Crystal & Theory & Si-I bond length in the transition state (breaking bond) [Å] & Magnitude of the TS imaginary frequency with the slab atoms held fixed [1/cm] & q_Bader(ads) at the TS [e] & Zero-point vibrational energy correction to the forward reaction barrier [eV] \\
\hline
SiI3CH2CHCH2* → SiI2CH2CHCH2* + I* on the Ni/Si-terminated NiSi(010) surface (lattice parameters b < a < c) & rev-vdW-DF2 & 2.77 & 49 & -1.37 & -0.02 \\
the reaction SiI2OCH3* → SiIOCH3* + I* on Si-terminated HfSi(210) (axes b < c < a) & rev-vdW-DF2 & 3.52 & 38 & -0.79 & -0.02 \\